compound; case; theory; remark; energy of the crystal that it was cut from relative to the bulk monoclinic (P21/c) phase [meV per cation]
a free-standing (100) film of 8 cation layers cut from tetragonal (P42/nmc) HfO2; indexed on a 3.6 × 3.6 × 5.2 Å cell, with 1 × (O added as a peroxide) on each face per 37 Å² cell; r²SCAN on r²SCAN+rVV10 geometries; not checked against measurements; 147.5
T-phase (P42/nmc) ZrO2 (112) film with 8 layers of metal ions and vacuum on both sides; indexed in a 3.6 × 3.6 × 5.2 Å basis, double-sided HCl adsorption, 3 per side per 37 Å² cell; PBEsol on r²SCAN+rVV10 geometries; not checked against measurements; 78.7